Computed values

## sinoite (Si2ON2), Ga_Si center, chemical potentials referenced to the elemental phases
HSE06 hybrid DFT results
remark: a lower state may be missing; not checked against measurements
ΔHf (EF = E_VBM + Eg/2): 2.27 eV
ground-state defect charge for EF − EV = Eg/2: -1 e
E_f(q = +1, EF = E_VBM): 4.72 eV
E_f(q = 0, EF = E_VBM): 4.79 eV
E_f(q = -1, EF = E_VBM): 5.57 eV
E_f(q = -3, EF = E_VBM): 18.05 eV

## scission of surface-bound CHCCHCHC into surface-bound CHCCH and CHC on Cu(111)
harmonic transition-state theory on optB88-vdW//rev-vdW-DF2 results
remark: the same calculation in rev-vdW-DF2 missed its lab check on barriers
decadic logarithm of the forward rate coefficient in s⁻¹ at 200 °C: -3.2
decadic logarithm of the forward rate coefficient in s⁻¹ at 300 °C: -0.2
decadic logarithm of the forward rate coefficient in s⁻¹ at 400 °C: 2.0
log10 of the reverse reaction rate per site in s⁻¹ at unit coverages and 300 °C: 7.7

## amorphous In-Ga-Zn oxide (In:Ga:Zn = 1:2:1), Ga atom (neighbours O at 1.79, 1.85, 1.87 and 1.94 Å; nearest metal Zn at 3.06 Å), defect-free, quenched sample 4
r2SCAN ΔSCF results
remark: not checked against measurements; a learned potential made the glass
ΔBE(Ga 2p) relative to the Ga mean in the defect-free film: -0.02 eV

## SiH4 on the bare (11-20) face of 4H-SiC, coverage 0.93 per nm², reacted: split into SiH3 (on C) and H (on Si), 1 Si-H bond opened
r2SCAN+rVV10 results
remark: this method missed its lab check; other products may be lower
ΔE_ads, reactive, from the gas phase (exothermic < 0): -2.98 eV

## β-Si3N4(0001) with 6.0 OH/nm² and 6.0 NH/nm², reaction N-H* + HfCl4 → N-HfCl3* + HCl, 1.50 nm² of surface per supercell
r2SCAN+rVV10 results
remark: other bonds change too; the slab has a lower form
dTS(H–Cl) of the bond formed in the reaction: 1.45 angstrom
dTS(Hf–N) of the bond formed in the reaction: 2.26 angstrom
N–H separation at the saddle point for the bond that breaks: 1.57 angstrom
TS imaginary frequency (lower bound): 438 cm^-1

## Al (Fm-3m, no. 225), freestanding (111) thin film (t = 1.15 nm), 5 atomic planes, ordered array of 7.3 H adatoms per nm² on the upper surface
r2SCAN meta-GGA results
remark: not checked against measurements; the adsorbed layer is unstable against desorbing as molecules
[E(slab + n H) − E(slab) − (n/2) E(H2)]/n without ZPE: 0.23 eV

## a-SiO2 slab with 4.1 surface OH per nm², reaction MoF6 → MoF5* + F* at a full inhibitor layer of ethanol (bound by EtOH + OH* → C2H5O* + H2O; 3.4 per nm²), 1.45 nm² slab cell, gas phase at 10 Pa
transition-state theory on rev-vdW-DF2//r2SCAN+rVV10 results
remark: not checked against measurements; one patch of a glass that a learned potential made; the slab has a lower form; with estimated vibrations
log10 of the first-order rate constant for reaction of the adsorbed species, in s⁻¹, at 400 °C: 4.8

## excess carbon atom in a-Ti42Si8N50, in one cell, at the highest saddle of the easiest endless path, with nearby atoms N 1.33, Ti 2.09, Ti 2.15, Ti 2.22 Å away, without zero-point energy
RPBE on rescaled r2SCAN geometries results
remark: not checked against measurements; a site's energy may be too low, if the glass itself settled; for H in metallic glasses such barriers are mostly above the measured ones; a learned potential made the glass
Ea for diffusion: 2.84 eV

## an isolated pair of neutral P and V atoms, lowest electronic state found, relative to the separate atoms
scalar-relativistic r2SCAN results
remark: not checked against measurements
pair interaction energy at an interatomic distance of 0.15 Å: 11775.8 eV
pair interaction energy at an interatomic distance of 0.2 Å: 6745.6 eV
pair interaction energy at an interatomic distance of 0.25 Å: 4307.7 eV
pair interaction energy at an interatomic distance of 0.3 Å: 2894.3 eV
pair interaction energy at an interatomic distance of 0.35 Å: 1967.2 eV
pair interaction energy at an interatomic distance of 0.4 Å: 1380.6 eV

## Ba-doped m-ZrO2 (P21/c), 3.12 cat% Ba, with 1.56% compensating O vacancies, film constrained in plane to the (111) net of the polar phase, biaxially strained by +1%, own lowest-energy orientation, alloy modeled by one Zr31BaO63 SQS
DFT-LDA results
remark: not checked against measurements
film energy relative to the polar orthorhombic phase (Pca2_1) film: 22.6 meV per formula unit

## third transition state in the aqueous cleavage of the Si-O bond of SiH(OSiH3)2-OSiH3 (a cluster model of hydrogen silsesquioxane) by water, 3 further explicit waters, in pure water, associative path; at this point: Si-O breaks and H transfer
ωB97M-V/SMD//B3LYP-D4 results
Si–O(leaving group) Wiberg bond index: 0.41
q_IAO(central Si): 1.63 e
partial charge on the leaving oxygen from intrinsic atomic orbital analysis: -0.91 e

## one In-for-Si substitution 1.9 Å deep in NbSi2(10-12) with Si termination
RPBE on rescaled rev-vdW-DF2 geometries results
remark: the same calculation in rev-vdW-DF2 missed its lab check on pure metals; not fully relaxed
substitutional impurity formation energy (μ_In set by gaseous InH3 minus 3/2 H2, μ_Si by bulk solid Si): 0.51 eV
segregation energy relative to the equivalent site 4.1 Å below the surface (negative if this site is favored): 0.21 eV